Computed values

Within r²SCAN, Yb2CdB2O6 (#12) is found to have a states at the Fermi level of 0.38 per eV per atom.